1. Sc5TiAu4 [P4/mmm]: r2SCAN log moment slope with log volume 1.06, hydrostatic bulk modulus 101 GPa
2. La2B8O15 [P2/c]: r2SCAN bulk modulus 189 GPa
3. cesium calcium iron iodide (Cs2CaFeI6) [C2/m]: r2SCAN+U+rVV10 magnetic moment 0.00 μB per atom
4. Nb-V-W compound Nb2V3W [R-3m]: r2SCAN bulk modulus 215 GPa
5. potassium calcium manganese bromide (K3CaMn2Br9) [P-3m1]: HSE06 calculated least direct gap 4.91 eV
6. La4PtTe3 [Cmmm]: r2SCAN+rVV10 shear modulus 27.0 GPa, Young's modulus 70.2 GPa, Poisson ratio 0.30, density 7.23 g/cm³, hydrostatic bulk modulus 58.4 GPa, universal anisotropy index 1.2
7. Mg-Au-In compound Mg3AuIn [Pm-3m]: r2SCAN permittivity at 633 nm (ε1) -22, permittivity at 633 nm (ε2) 14
8. Pd7GeP2 [I4/mmm]: r2SCAN field gradient Vzz (Ge) 0.26 ×10²¹ V/m², field gradient's asymmetry (Ge) 0.00, quadrupole coupling size (Ge) 1.23 MHz, highest NQR line (Ge) 0.204 MHz, field gradient Vzz (P) -0.16 ×10²¹ V/m², field gradient's asymmetry (P) 0.00
9. CaLaInAl [F-43m]: r2SCAN nearest neighbours (Ca–Al) 3.33 Å, nearest neighbours (Ca–In) 3.33 Å, nearest neighbours (La–In) 3.33 Å
10. Ca3PtZn3 [C2/m]: r2SCAN absorption of a small sphere in water (400 to 700 nm) 31 μm²/μm³, absorption of a small sphere in water (700 to 1350 nm) 5.6 μm²/μm³
11. lithium copper titanium selenide (LiCu3TiSe4) [P-43m]: r2SCAN bulk modulus 49 GPa
12. Ba-Pt-Ag-Ga compound Ba2Pt4AgGa3 [P-4m2]: r2SCAN interband ε2 (0.5 eV) 69, interband ε2 (0.75 eV) 33, interband ε2 (1 eV) 36, interband ε2 (1.25 eV) 25, interband ε2 (1.5 eV) 16, interband ε2 (2 eV) 14
13. Y-Ga compound Y3Ga4 [Cmcm]: r2SCAN resistivity times mean free path along worst axis 46.0 ×10⁻¹⁶ Ω m²
14. NiPtBi [P-3m1]: r2SCAN+rVV10 shear modulus 28.1 GPa, Young's modulus 74.0 GPa, Poisson ratio 0.32, density 13.1 g/cm³, hydrostatic bulk modulus 63.5 GPa, universal anisotropy index 1.5
15. Ta-V-Rh compound Ta5VRh2 [P-4m2]: r2SCAN field gradient Vzz (V) -0.50 ×10²¹ V/m², field gradient's asymmetry (V) 0.00, quadrupole coupling size (V) 0.625 MHz, highest NQR line (V) 0.134 MHz, field gradient Vzz (Rh) 1.72 ×10²¹ V/m², field gradient's asymmetry (Rh) 0.40
16. Na4PoSe [P4/mmm]: r2SCAN+rVV10 volume 29.7 Å³ per atom